DFT results

When Cr migration by the vacancy mechanism in Rh (Fm-3m) (path: the lowest for long-range travel, on Rh's site, paired with a vacancy of Rh) is calculated with DFT (PBEsol), the diffusion barrier is 1.63 eV.
When Zr diffusion via vacancies in Al2Cu (I4/mcm, no. 140) (occupying the Al lattice site, associated with a missing Al atom) is calculated with DFT (r2SCAN) (remark: not checked against measurements; an upper bound; activation energies built on it missed their lab check), the Em in the (110) plane is 2.03 eV, the upper limit on the migration energy for diffusion in all three dimensions is 3.06 eV and the highest transition-state energy among the impurity hops, referenced to the ground-state impurity–vacancy complex is 1.95 eV.
We ran DFT (PBEsol) on the Ta vacancy on Al/Ta-terminated D022 Al3Ta(112) (ideal cut) (remark: the same calculation in r2SCAN missed its lab check on pure metals' adatoms) and found that its migration barrier along [11-1] is 5.80 eV.
When Co diffusion via vacancies in NbN (P-6m2, no. 187) (occupying the Nb lattice site, associated with a missing Nb atom) is calculated with RPBE on r²SCAN geometries (remark: not checked against measurements; activation energies built on it missed their lab check), the Em in the (001) plane is 2.61 eV, the upper limit on the migration energy for diffusion in all three dimensions is 3.54 eV and the highest transition-state energy among the impurity hops, referenced to the ground-state impurity–vacancy complex is 1.59 eV.